Simulation summary

1. ClMgSbSr (P4/nmm): hybrid DFT (HSE06) calculated energy gap 1.8 eV
2. Ge₂Li₂Th (P4/nmm): DFT (r2SCAN) density ρ 6.92 g/cc, formation energy with respect to competing phases 1 meV per atom, cohesive energy Ec 3.96 eV/atom, DOS at EF 0.16 per eV per atom
3. Ca₂I₄SeSn (Cmcm): DFT (r2SCAN) total magnetic moment per atom 0.0 Bohr magnetons per atom
4. CaCs₂F₆Hg (R3): DFT (r2SCAN) total magnetic moment per atom 0.0 Bohr magnetons per atom